* W substituting for Al at the Σ5 (310)[001] symmetric tilt grain boundary in θ-CuAl2, areal solute density 2.2 atoms/nm²: r²SCAN (remark: may include another fault beside the boundary) d_min(W-Al) 2.61 angstrom, d_min(W-Cu) 2.72 angstrom, q_Bader(W solute) -2.26 e, segregation-induced normal expansion of the grain boundary, relative to the undecorated boundary -0.01 angstrom